| compound | case | method | remark | result |
|---|---|---|---|---|
| hydroxylated monoclinic HfO<sub>2</sub> (-111) facet with 2.3 terminal OH and 2.3 μ-OH groups per nm² | C atom (in C4H12GaN2; bonded to 3 H and N; one of 4 alike) of the adsorbed product of the step O-H* + Ga(NMe2)3 → O-Ga(NMe2)2* + HNMe2, coverage 0.76 per nm² | r²SCAN ΔSCF on r²SCAN+rVV10 geometries | its lab check passed, but had no case like this; the product may have lower forms | C 1s binding energy (referenced to the vacuum level of the adsorbate-free surface, calibrated to one measured line) 290.50 eV |
| α-cristobalite SiO<sub>2</sub>(101) with single silanols (one OH per surface Si) at 4.9 per nm² | reaction O-Mn(iPr-amd)* + HCOOH → O-Mn(O2CH)* + HiPr-amd (co-reactant's ligand exchange; following O-H* + Mn(iPr-amd)2 → O-Mn(iPr-amd)* + HiPr-amd; the grafted Mn is bonded to one O and one OH of the surface; iPr-amd = N,N'-diisopropylacetamidinato), 1.63 nm² cell | ωB97M-V//r²SCAN+rVV10 | not checked against measurements | adsorption energy before reaction (negative if bound) -0.74 eV; overall reaction energy, from separated reactants to separated products -0.09 eV; reaction energy at the most stable site found, from separated reactants to separated products -0.20 eV; reaction energy excluding product desorption (separated reactants to adsorbed products) -1.75 eV; desorption energy of the gaseous product 1.66 eV |